Computed values

- (0001)-oriented Ca2Pd6Si surface (R-3m): r²SCAN work function 4.5 eV
- Y3Cu2Al9 (Immm), (110) surface: r²SCAN work function 4.3 eV
- (101)-oriented Os4ZnAl6Si surface (C2): r²SCAN work function 4.7 eV
- Ti5O7 (C2/m), (401) surface: r²SCAN work function 2.8 eV
- (100)-oriented Zr26N27 surface (Fm-3m): LDA work function 2.6 eV
- hexagonal Ni2In (P63/mmc), (0001) surface, no spin: r²SCAN work function 4.3 eV
- (101)-oriented MgRh3Ge2 surface (Pnma): r²SCAN work function 4.2 eV
- K2Y2Sc10Ge3S12 (C2/m), (001) surface: r²SCAN work function 0.7 eV
- (0001)-oriented V3Re4N5 surface (P-6m2): r²SCAN work function 5.9 eV
- (310)-oriented ScVRu2 surface (P4/mmm): r²SCAN work function 3.8 eV
- (10-10)-oriented Hf2Ta2AlC3 surface (P6_3/mmc): r²SCAN work function 4.0 eV
- (0001)-oriented Ti2PSe2 surface (R-3m): r²SCAN work function 5.5 eV